Calculated properties

formula; case; theory; remark; result
amorphous InGaZnO4; "O atom (bonded to 1 In and 2 Ga; 3.86 Å from the defect) at an O vacancy holding two H (charge +2; as one H on metal and a hydroxyl; the missing O was bonded to 3 In and 1 Zn; nearest metals In at 1.8 Å, Zn at 2.0 Å, In at 2.4 Å, In at 2.6 Å and Ga at 3.5 Å)"; HSE06 on r2SCAN geometries; "such values missed their lab check; a learned potential made the glass; includes a lasting rearrangement of the glass"; ¹⁷O quadrupolar coupling constant C_Q 4.88 MHz
amorphous 2:1:1 indium-gallium-zinc oxide; "H atom (of a hydroxyl; nearest O at 0.976 and 1.97 Å; its O has Zn at 2.05 Å (which has 5 O), Zn at 2.11 Å (5 O), In at 2.23 Å (5 O)) at interstitial H (charge -1; as a hydroxyl; nearest metals Zn at 2.5 Å, Zn at 2.6 Å, Ga at 2.7 Å, In at 2.8 Å and Ga at 3.0 Å)"; r2SCAN meta-GGA; "such values missed their lab check, which had only other elements; a learned potential made the glass; the structure isn't a minimum in HSE06; metals trap two of the electrons, and in HSE06 such forms are almost never as stable as charge +1; includes a lasting rearrangement of the glass"; "²H QCC (C_Q) 0.261 MHz; quadrupolar asymmetry parameter ηQ 0.01"
bare Mo(110); "surface Mo atom (bonded to 10 Mo, and to 2 Si of the adsorbate; level with the adsorbate-free surface's top heavy atom) beside reacted Si2Cl6 (split into 2 × ClSi (on Mo) and 4 × Cl (on Mo)), coverage 0.89 per nm²"; RPBE ΔSCF on r2SCAN+rVV10 geometries; "its lab check passed, but had no case like this; other products may be lower"; "Mo 3d5/2 core-electron binding energy (CEBE) from EF on a scale anchored to one measured line 227.61 eV; Mo 3d5/2 core-level shift with respect to the substrate line -0.29 eV"
amorphous ternary oxide containing gallium and zinc in a mole ratio of 1 to 2; "Zn atom (bonded to 4 O; 3.67 Å from the defect) at an O vacancy holding one H (charge -1; as H on metal; the missing O was bonded to 4 Zn; nearest metals Zn at 1.6 Å, Zn at 1.8 Å, Zn at 1.9 Å, Zn at 2.1 Å and Zn at 2.9 Å)"; HSE06 on r2SCAN geometries; "such values missed their lab check; a learned potential made the glass; it may ionize in a larger cell; metals trap two of the electrons, and in HSE06 such forms are almost never as stable as charge +1"; zinc-67 quadrupolar coupling C_Q 14.7 MHz
corundum (aluminium oxide); vacancy–germanium complex (Va_O–Ge_Al), charge 0, spin 1/2, about C1 symmetry, nucleus: Al with 5 O at 1.82 to 1.98 Å, 3.18 Å from the atom with the most spin; r2SCAN on HSE06 geometries; the isotropic part lacks core polarization; "a_iso(²⁷Al) 108 MHz; axial hyperfine coupling constant b of ²⁷Al with A∥ = a + 2b 8.74 MHz"
amorphous In₂O₃; "In atom (bonded to 4 O; to 5 O without the defect; 2.53 Å from the defect) at an O vacancy (charge +2; the missing O was bonded to 4 In; nearest metals In at 2.5 Å, In at 2.6 Å, In at 2.6 Å, In at 2.8 Å and In at 3.3 Å)"; r2SCAN meta-GGA; "not checked against measurements; a learned potential made the glass; without the cell's charged background, about 0.2 eV higher per unit of positive charge; with the core hole its sign may differ"; "initial-state chemical shift of the In 1s binding energy from its mean in the defect-free film 0.24 eV; In 1s BE shift (initial state only, same atom, defective minus pristine) 0.50 eV"
reaction 1/2 [NiCl2]2(g) + 1/3 SiH3CH3(g) → Ni(s) + 1/3 SiCl3CH3(g) + HCl(g); -; r2SCAN+rVV10//rev-vdW-DF2; this method missed its lab check, putting depositions too far uphill; "ΔEel for the reaction -1.43 eV; ΔG at 200 °C with each gas at 1 bar -1.54 eV; ΔG at 300 °C with each gas at 1 bar -1.56 eV; ΔG at 400 °C with each gas at 1 bar -1.58 eV"
gaseous diisopropylzinc (Zn(iPr)2); "C atom (bonded to 3 H and C; one of 4 alike), single molecule in vacuum"; r2SCAN ΔSCF on r2SCAN+rVV10 geometries; its lab check passed, but lacked some of these elements; "EB(C 1s) (E_vac = 0, calibrated to one experimental line) 290.21 eV; ΔBE(C 1s) vs. gas-phase CH₄ (reference C bonded to 4 H) -0.63 eV; initial-state contribution to the C 1s core-level shift relative to C bonded to 4 H in gas-phase CH₄ 0.16 eV; C 1s BE shift due to final-state effects, referenced to C with 4 bonded H neighbors in CH₄ vapor -0.79 eV"
amorphous 2:1:3 indium-gallium-zinc oxide; Zn atom (bonded to 5 O at 1.94 to 2.24 Å), quenched, defect-free, sample ID 2; r2SCAN meta-GGA; "such values missed their lab check; a learned potential made the glass; the sign means little, as η is near 1"; "zinc-67 quadrupolar coupling C_Q 14.6 MHz; quadrupolar asymmetry parameter ηQ 0.93"
isolated slab with 5 metal-atom layers built from bulk P21/c HfO₂ in the (111) orientation; in-plane cell optimized, areas taken as A0 (as cut), no surface passivation; r2SCAN+rVV10; not checked against measurements; "CN_eff (cation layer 1 from the surface, two-face average) 5.6; CN_eff (cation layer 2 from the surface, two-face average) 6.7; CN_eff (cation layer 3 from the surface, two-face average) 6.7"
Si substituting for Al at the coincidence interface of NiAl(110) with bcc Ta(110); one solute atom per 0.70 nm², with Ta strained 0.1% and 0.1% to fit a 2:3 surface-cell match at 0° rotation; r2SCAN meta-GGA; "this method missed its lab check; an idealized interface, with no sites tried inside the Ta; the conductor would break within itself first"; "Δ(2γ_int) per solute atom in the Rice-Wang model, solute on the NiAl fracture surface (negative = embrittling) 0.05 eV; segregation-induced change in W_sep per unit area (solute staying on the NiAl fracture surface) 0.01 J m-2"
gas-phase dissociative ionization e⁻ + SnHEt3 → SnHEt2 + C2H5⁺ + 2 e⁻; -; r2SCAN-D4//ωB97X-D3(BJ); not checked against measurements; thermodynamic energy threshold E_thr at 0 K 10.72 eV